First-principles data

r2SCAN+rVV10 predicts that Rb₂Hg₂PdCl₈ in C2/m has a root-mean-square displacement of Rb along one axis at 298 K of 0.161 Å, a root-mean-square displacement of Hg along one axis at 298 K of 0.173 Å, a root-mean-square displacement of Pd along one axis at 298 K of 0.125 Å and a root-mean-square displacement of Cl along one axis at 298 K of 0.167 Å. r²SCAN predicts that BaSr₂Y₆O₁₂ in P6̄ has a root-mean-square displacement of Ba along one axis at 298 K of 0.108 Å, a root-mean-square displacement of Sr along one axis at 298 K of 0.079 Å, a root-mean-square displacement of Y along one axis at 298 K of 0.067 Å and a root-mean-square displacement of O along one axis at 298 K of 0.087 Å. r²SCAN gives chalcopyrite copper gallium disulfide in I4̄2d a root-mean-square displacement of Cu along one axis at 298 K of 0.116 Å, a root-mean-square displacement of Ga along one axis at 298 K of 0.088 Å and a root-mean-square displacement of S along one axis at 298 K of 0.087 Å. r²SCAN predicts that tetragonal cadmium diphosphide has a root-mean-square displacement of Cd along one axis at 298 K of 0.110 Å and a root-mean-square displacement of P along one axis at 298 K of 0.093 Å. r2SCAN+rVV10 predicts that CsCl-type barium selenide has a root-mean-square displacement of Ba along one axis at 298 K of 0.138 Å and a root-mean-square displacement of Se along one axis at 298 K of 0.108 Å. r2SCAN+U predicts that Na₃Fe(PO₄)₂ in C2/c has a root-mean-square displacement of Na along one axis at 298 K of 0.137 Å, a root-mean-square displacement of Fe along one axis at 298 K of 0.075 Å, a root-mean-square displacement of P along one axis at 298 K of 0.074 Å and a root-mean-square displacement of O along one axis at 298 K of 0.103 Å. r2SCAN+U predicts that bismuth nickelate in R3 has a root-mean-square displacement of Bi along one axis at 298 K of 0.070 Å, a root-mean-square displacement of Ni along one axis at 298 K of 0.072 Å and a root-mean-square displacement of O along one axis at 298 K of 0.084 Å. r²SCAN gives NiAlCr₄S₈ in F4̄3m a root-mean-square displacement of Ni along one axis at 298 K of 0.086 Å, a root-mean-square displacement of Al along one axis at 298 K of 0.077 Å, a root-mean-square displacement of Cr along one axis at 298 K of 0.074 Å and a root-mean-square displacement of S along one axis at 298 K of 0.077 Å. r2SCAN+U+rVV10 predicts that CoMnO₄ in Pmc2₁ has a root-mean-square displacement of Co along one axis at 298 K of 0.068 Å, a root-mean-square displacement of Mn along one axis at 298 K of 0.070 Å and a root-mean-square displacement of O along one axis at 298 K of 0.078 Å. r²SCAN gives B2 MnNi a root-mean-square displacement of Mn along one axis at 298 K of 0.066 Å and a root-mean-square displacement of Ni along one axis at 298 K of 0.068 Å. r²SCAN predicts that Sr3Ga4O9 in P-1 has a root-mean-square displacement of Sr along one axis at 298 K of 0.091 Å, a root-mean-square displacement of Ga along one axis at 298 K of 0.081 Å and a root-mean-square displacement of O along one axis at 298 K of 0.105 Å. r²SCAN gives K2Hf2O5 in Pnna a root-mean-square displacement of K along one axis at 298 K of 0.143 Å, a root-mean-square displacement of Hf along one axis at 298 K of 0.067 Å and a root-mean-square displacement of O along one axis at 298 K of 0.088 Å.